Simulation summary

According to HSE06, Ir on Pb's site in rock-salt PbSe (space group Fm-3m) has a shortest Ir–Se bond length, q = +1 of 2.52 Å and an Ir dopant offset from the lattice site at q = +1 of 0.01 Å.
According to r2SCAN+rVV10, the reaction W-O + HF → W-F + H-O of one molecule with one W-O bond in amorphous WO3 (at one 1.94 Å bond picked as typical, with the attacked W bonded to 6 O, and the leaving O to 2 W at an angle of 121° to the bond, at the transition state) (remark: a learned potential made the glass; its cells are open ones, with large voids; the attacked bond doesn't fully break) has an atoms-in-molecules (AIM) charge on the W undergoing attack of 3.04 e, a Bader effective charge of the departing O atom of -1.15 e, an AIM charge on the fluorine atom from the reactant molecule of -0.67 e and a Bader charge on the transferred H atom of 0.70 e.
At the PBEsol ΔSCF on HSE06 geometries level, an O atom (bonded to 2 Si at 1.63 to 1.64 Å with an angle of 149°; 2.0 Å from the defect's centre; at the Si/SiO2 interface at the channel's upper face) at a Si dangling bond (backed by two Si and one O) with added F (charge 0; 0.1 Å into the amorphous SiO2 from the Si/SiO2 interface at the channel's upper face) in a stack of HfO2/SiO2/Si(001) stack (model 2) (remark: atoms' shifts narrowly missed their lab check; one small model of the interface) shows a ΔBE of O 1s (reference: mean line inside the a-SiO2 on top of the channel, defect absent) of -0.99 eV, an initial-state effect on the O 1s core-level shift relative to the mean O 1s line of pristine amorphous SiO2 on the channel's upper face of -0.01 eV and a final-state effect on the O 1s core-level shift relative to the mean O 1s line of pristine amorphous SiO2 on the channel's upper face of -0.98 eV.
According to PBE0-D3(BJ)//ωB97X-D3(BJ), the RuH2(PF3)3···CH3OH precursor complex on the gas-phase oxidative-addition pathway to RuH3(CH3O)(PF3)3 (singlet state) (remark: not checked against measurements) has a ΔH(298 K) relative to separated reactants of -77.7 kJ mol⁻¹.
According to r2SCAN+rVV10 on rev-vdW-DF2 geometries, an ordered monolayer of the thiol C10H5F17S (R-SH → RS* + ½ H2, R = 1H,1H,2H,2H-perfluorodecyl) on pristine (111) facet of Pd (areal density 3.81 nm⁻², 1-molecule supercell) (remark: this kind of calculation missed its lab check; r2SCAN+rVV10's magnetism here may be an artefact; such changes were mostly too negative) has a work function shift relative to the uncoated surface of 0.20 eV.
According to PBEsol, rock-salt-structured CaO with Ca-site Zn substitution (4 in 16 f.u.) (single stress-free SQS, space group P1, pseudocubic axes a ≤ b ≤ c, single-domain response at 0 K and constant strain) (remark: not checked against measurements; functionals give different space groups) has an effective dielectric constant along the b axis over a ±1 MV/cm field range of 34.4, an electric-field-induced polarisation at 1 MV/cm along the stiffer of +b and −b of 2.27 μC cm⁻², a stored energy density at 1 MV/cm along the b axis for the stiffer field polarity of 1.08 J/cm³, an induced polarization ΔP at E = 1 MV/cm in the more polarizable sense of b of 3.64 μC cm⁻² and a charged energy density for a b-axis field of 1 MV/cm with the dielectrically softer polarity of 2.05 J/cm³.
At the r2SCAN level, interstitial H in amorphous In2O3 (in cells of 150 atoms) (q = -1, d(H–In) = 1.82 Å, 1.90 Å, d_min(H···O) = 2.40 Å) (remark: a learned potential made the glass; this method's wavenumbers just missed their lab check) shows a top harmonic frequency among the H vibrations of 1575 cm-1 and a Bader atomic charge of H of -0.40 e.
According to LAK on r2SCAN geometries, a Zn atom (bonded to 5 O at 1.94 to 2.41 Å) in amorphous gallium-zinc oxide (1:5 Ga:Zn) (undefected host, quenched structure no. 7) (remark: such values missed their lab check; a learned potential made the glass) has a ⁶⁷Zn quadrupole coupling C_Q (eQV_zz/h) of 29.3 MHz.
At the PBEsol ΔSCF on r2SCAN+rVV10 geometries level, an F atom (bonded to Hf of the surface) of intact adsorbed ClF3 on fluorinated monoclinic HfO2(-111), with 18.3 F per nm² (coverage 0.76 per nm²) (remark: its lab check passed, but had no case like this; the surface is metastable, as it has a lower form; partly dissociated, with a bond stretched by over 18%; a bond of the surface opens) shows a BE(F 1s) relative to E_vac of the surface prior to adsorption (single-line experimental calibration) of 691.62 eV.
According to r2SCAN+rVV10, a single Zr adatom on Al(110) (remark: this method missed its lab check on barriers; the adatom is metastable, as it's lower once it enters or rearranges the surface) has an E_d (hopping, second easiest direction) of 2.260 eV and an exchange-mechanism migration barrier of the adatom at the surface of 0.200 eV.
According to r2SCAN+rVV10//rev-vdW-DF2, Hf(C14H18)2(cr) (crystal type: molecular, space group: C2221, formula units per primitive cell: 8) (remark: the same calculation in rev-vdW-DF2 missed its lab check on differences between like compounds) has a vibrationless sublimation energy Δ_subE at 0 K of 154.6 kJ mol⁻¹ and an estimated sublimation enthalpy ΔH_sub at 298 K (static ΔE_sub − 2RT) of 149.6 kJ mol⁻¹.
At the DD-r2SCAN level, Hf on La's site next to Zr on La's site in hexagonal La2O3 (space group P-3m1) (in its lowest form at each charge) (remark: not checked against measurements) shows an E(0/2+) - E_VBM of 5.08 eV, a linear pressure coefficient of ε(+2/0) − E_VBM of 11 meV/GPa and a pressure coefficient of the energy separation from the (+2/0) level up to the CBM of -8 meV/GPa.
According to PBEsol, bismuth at the sigma-3 (110) CSL twist boundary of body-centred cubic Mo (one segregated atom for every 0.84 nm² of boundary) (remark: the same calculation in r2SCAN missed its lab check) has a minimum segregation energy over all sites, relative to a substitutional site in bulk Mo (negative if bound) of -0.29 eV.
According to PBEsol, the band of the O-H stretch of OH bonded to Hf (the 3rd highest in wavenumber of 3 such; one mode per cell) at the reacting site before the step Hf-O-H* + GaMe3 → Hf-O-GaMe2* + CH4 (earlier: HfCl4 binds at O-H and loses Cl as HCl, then H2O replaces the grafted group's Cl with OH, releasing HCl (three times)) on (101) surface of α-cristobalite SiO2 with 4.9 Q³ silanols/nm² (lateral cell size 1.6 nm²) has a mean length of the bonds involved in the stretch of 0.973 Å.
At the HSE06 level, substrate-free 1L 2H-MoSe2 with one B adatom (remark: the same atoms are lower as another defect; such sites, shapes and spins missed their lab check) shows an out-of-plane height of B above the monolayer's outer atomic plane in the +1 charge state of 0.35 Å, a Bader charge on B (q = +1) of 0.56 e, a μ_spin, net, at charge 0 of 1 μB, a nearest-neighbor B–Se distance in charge state 0 of 1.96 Å, an out-of-plane height of B above the monolayer's outer atomic plane in the 0 charge state of 0.12 Å and a Bader charge on B (q = 0) of 0.59 e.
At the r2SCAN level, orthorhombic Pca2₁ ZrO2 (on a (011) polar-phase template at -1% epitaxial strain, each phase in its own minimum-energy orientation) (remark: not checked against measurements) shows a ΔE relative to the polar Pca2_1 film of 0.0 meV per formula unit.
According to HSE06, vacancy-mediated Zn diffusion on the Ca sublattice in α-calcium difluoride (path: the lowest for long-range travel, charge -2) (remark: a rival form or path lies close; not checked against measurements) has a minimum eigenvalue of ΔP_ij = P_ij(saddle) − ⟨P_ij(ground state)⟩, averaged over orientations, P being the elastic dipole tensor (positive for expansion) of 0.7 eV, an intermediate principal value of the saddle-point elastic dipole tensor relative to the orientation-averaged ground state (positive = expansive) of 7.8 eV and a highest principal value of the activation elastic dipole tensor (saddle point minus orientation-averaged ground state, positive for expansion) of 12.3 eV.
According to binary-encounter-Bethe (BEB) theory on Hartree-Fock orbitals with an ωB97M-V threshold, gaseous SbH(NEtMe)2 (name: bis(ethylmethylamido)hydridoantimony) (remark: this method missed its lab check) has a maximum total electron-impact ionization cross section of 25.4 Å².
According to r2SCAN-D4/SMD//B3LYP-D4, the aqueous oxidation of the Ge-Ge bond of GeH(GeH3)2-GeH3 (a cluster model of germanium) by H2O2 with NH3 (3 further explicit waters, etchant at 1 mol/L, its parts already together, one-step oxidation) (remark: this method missed its lab check; ωB97M-V's barriers for Ge and SiGe are far above those from measured etch rates) has a ΔG‡ at 25 °C (maximum rise in G from the reactants or any prior minimum) of 102.4 kJ mol⁻¹ and a log10 of the Eyring rate constant per bond (s⁻¹) at 25 °C and 1 M preassociated etchant of -5.1.
According to LAK with a full core hole on r2SCAN geometries, an O atom (neighbours Zn at 1.96 Å (which has 5 O), Zn at 1.97 Å (4 O), In at 2.13 Å (6 O), In at 2.25 Å (6 O)) in amorphous In-Zn oxide (In:Zn = 1:2) (defect-free, quenched sample 5, 1 eV broadening, energy scale calibrated to ZnO's measured peak) (remark: not checked against measurements; a learned potential made the glass) has a cross section at the 1st of 3 maxima in the O K-edge NEXAFS spectrum of 0.77 Mb, an oxygen K-edge photoabsorption cross section at peak 2 of 3 of 0.79 Mb and an oxygen K-edge X-ray absorption cross section at peak 3 of 3 of 0.69 Mb.
At the LAK on r2SCAN geometries level, a Ga atom (bonded to 4 O; 2.67 Å from the defect) at interstitial H (charge -1; as H on metal; nearest metals In at 1.9 Å, In at 2.0 Å, Ga at 2.7 Å, In at 3.2 Å and In at 3.2 Å) in amorphous indium-gallium oxide (3:1 In:Ga) (remark: such values missed their lab check; a learned potential made the glass; usually not the lowest form at this charge; includes a lasting rearrangement of the glass) shows a ⁷¹Ga quadrupole coupling constant (C_Q) of 18.7 MHz.
At the r2SCAN molecular dynamics level, the recoil ejection of H from the surface of pristine Si(100) in the p(2×2) buckled-dimer reconstruction after an uptake of 5.1 HBr nm⁻² (3.932 eV H recoil perpendicular to and away from the surface, site 1.07 Å below the outermost atom, 1 H–Si surface bond, cell area 1.18 nm², 0 K, one run) shows a magnetisation integrated within the H's atomic spheres at t = 84.98 fs of 0.37 μB and a magnetisation integrated within the H's atomic spheres at t = 96.96 fs of 0.38 μB.
At the rev-vdW-DF2//r2SCAN+rVV10 level, the removal of one surface atom as ZnF2(g) on rearranged surface-fluorinated wz-ZnO(10-10) slab bearing F, with HF adsorbed at an areal density of 4.5 nm⁻² (lateral cell area of 1.34 nm²) (remark: not checked against measurements; a rebuilt layer, which a real surface needn't reach; an upper bound) shows a minimum removal energy over the sites sampled, any ligands coming from the surface of 2.57 eV.
At the ωB97M-V/SMD//B3LYP-D4 level, the aqueous cleavage of the Si-O bond of SiF3-OSi(OH)3 (a cluster model of SiO2) by H3PO4 (2 further explicit waters, etchant at 1 mol/L, associative path) (remark: this method missed its lab check; the change with temperature is unreliable; a lower path may exist) shows a ΔG‡ at 80 °C (maximum rise in G from the reactants or any prior minimum) of 59.2 kJ mol⁻¹, a log10 of the Eyring rate constant per bond (s⁻¹) at 80 °C and 1 M etchant of 4.1, a ΔG‡ at 160 °C (maximum rise in G from the reactants or any prior minimum) of 77.4 kJ mol⁻¹ and a log10 of the Eyring rate constant per bond (s⁻¹) at 160 °C and 1 M etchant of 3.6.
According to DD-RSH-CAM, interstitial Ta in HfSiO4 (space group I41/amd) (remark: a lower state may be missing; spin-orbit coupling matters here, and is left out; less sure for a partly filled d or f shell; an unsure finite-size correction; this method missed its lab check) has an E(4+/5+) - E_VBM of 3.34 eV and an E_CBM - E(4+/5+) of 5.55 eV.
At the DD-PBE0 level, interstitial oxygen in amorphous indium gallium oxide (In:Ga = 1:1) (site hosting a peroxide anion at net defect charge 0, cation–O distances 1.91 Å (Ga) and 2.38 Å (In) for one atom, 2.12 and 2.13 Å (both In) for the other, electron chemical potential at the CBM, ½O2 reference state) (remark: a learned potential made the glass; not checked against measurements, and a related check on crystals missed; a single hole may be bound too weakly; one site in one model) shows a formation energy in charge state -1 of 0.33 eV.
According to HSE06, Au migration by the interstitial mechanism in zinc-blende AlAs (space group F-43m) (path: the lowest for long-range travel, charge +1) (remark: a rival form or path lies close; not checked against measurements) has a minimum eigenvalue of ΔP_ij = P_ij(saddle) − ⟨P_ij(ground state)⟩, averaged over orientations, P being the elastic dipole tensor (positive for expansion) of -2.2 eV, an intermediate principal value of the saddle-point elastic dipole tensor relative to the orientation-averaged ground state (positive = expansive) of -1.3 eV and a highest principal value of the activation elastic dipole tensor (saddle point minus orientation-averaged ground state, positive for expansion) of -1.3 eV.
At the ωB97M-V/SMD//B3LYP-D4 level, Si(OH)2F-OSi(OH)3 + H2O (aq), TS3 of Si-O cleavage, SiO2 cluster model (2 further explicit waters, in pure water, associative path; at this point: H transfer) shows a Si–O(leaving group) Wiberg bond index of 0.42, an intrinsic atomic orbital partial charge on the central silicon atom of 1.92 e and an IAO atomic charge on the departing O atom of -0.93 e.
According to RPBE//r2SCAN+rVV10, the reaction B(C2H5)3(g) → B(C2H5)2* + C2H5* (dissociative adsorption; B(C2H5)2 goes to the N rest atom and C2H5 to the Al adatom) at an adatom and the nearest rest atom (bare Al and bare N) on clean (2×2)-reconstructed AlN(000-1) with aluminum adatoms (1.00 nm² slab cell) (remark: not checked against measurements) has an adsorption energy before reaction (negative if bound) of 0.26 eV and a reaction energy from separated reactants to product of -1.51 eV.
According to LAK on r2SCAN geometries, an O atom (bonded to 3 In and 1 Ga at 1.85 to 2.43 Å) in amorphous indium gallium zinc oxide with an atomic ratio of In:Ga:Zn = 3:2:1 (undefected host, quenched structure no. 6) (remark: such values missed their lab check; a learned potential made the glass) has a ¹⁷O quadrupolar coupling constant C_Q of -2.69 MHz.
According to RPBE//rev-vdW-DF2, N2H4* dissociation to 2 NH2* on Ir(111) pre-covered with 7.8 Cl atoms/nm² (simulation cell of 1.03 nm² in the surface plane) (remark: the layer rearranges into a higher form than its reference, and a lower one may exist; the search may have missed a lower arrangement of the layer; the saddle is mainly another motion than the bond's breaking) has an energy barrier for the surface reaction from the adsorbed initial state of 1.14 eV and an E_TS − E(separately adsorbed products) of 0.75 eV.
At the ωB97M-V/SMD//B3LYP-D4 level, oxalic-acid-induced cleavage of the Zn-O bond in the Zn(OH)(H2O)2-OIn(OH)2(H2O) cluster model of an In, Ga, Zn or Sn oxide (e.g. IGZO or ITO), in aqueous solution (pathway with the entering group first bound to the metal, at 1 M etchant with 3 more explicit waters) (remark: this method missed its lab check; includes the metal's uptake of water; the metal may hold too few waters; forms with a further bridge, which can be much lower, were left out) shows a ΔG(separated reactants → reactant complex) at 25 °C of -83.1 kJ mol⁻¹, a Gibbs free energy change at 25 °C from the separated reactants to transition state 1 (Zn-O bond-forming step) of -82.3 kJ mol⁻¹, a ΔG of the first intermediate (bond unbroken, new non-aqua ligand on the metal) vs. separated reactants at 25 °C of -98.0 kJ mol⁻¹, a G_rel(TS2) at 25 °C (Zn–O bond making, isolated reactants = 0) of -90.5 kJ mol⁻¹, a Gibbs free energy of the second intermediate (bond intact, new non-water ligand on the metal) relative to the separated reactants at 25 °C of -112.9 kJ mol⁻¹ and a free energy of the third transition state (Zn-O bond breaking) with respect to the isolated reactants at 25 °C of -81.3 kJ mol⁻¹.